Computed values

According to rev-vdW-DF2, CH3NC(CH2)NCH3* + O* -> CH3NC(CH2)NCH2* + OH* on Ru (10-11) has a r(C···H) of the scissile bond in the transition structure of 1.40 Å, a length of the forming H-O bond in the transition state of 1.19 Å, a rigid-slab imaginary frequency at the first-order saddle point, given as a positive number of 1297 cm⁻¹, a net Bader charge of the adsorbate at the transition state of -1.35 e and a zero-point energy correction to the forward activation energy of -0.15 eV.

According to rev-vdW-DF2, the reaction MoH2(EtCp)2* → MoH2(cyclo[C(CHCH3)CHCHCHCH])(EtCp)* + H* on Mo(110) (remark: it probably has a faster way to split) has a r(C···H) of the scissile bond in the transition structure of 1.46 Å, a rigid-slab imaginary frequency at the first-order saddle point, given as a positive number of 906 cm⁻¹, a net Bader charge of the adsorbate at the transition state of -1.58 e and a zero-point energy correction to the forward activation energy of -0.14 eV.